DFT results

## diffusion of the interstitial C along the Σ5 (310)[001] symmetric tilt grain boundary in CsCl-type RuAl
RPBE results
remark: not checked against measurements
diffusion barrier along [001]: 0.46 eV
diffusion barrier along [1-30]: 1.94 eV
lowest activation energy for migration along the boundary minus that in the bulk: -1.09 eV
migration barrier in the easiest direction minus the bulk's, plus the segregation energy: -1.90 eV

## isolated neutral Ca–As diatomic system, lowest electronic state found, positive when As carries the partial positive charge
scalar-relativistic r2SCAN results
net electric dipole at a pair distance of 1.8 Å: -5.09 D
net electric dipole at a pair distance of 2 Å: -7.30 D
net electric dipole at a pair distance of 2.2 Å: -8.81 D
net electric dipole at a pair distance of 2.4 Å: -6.99 D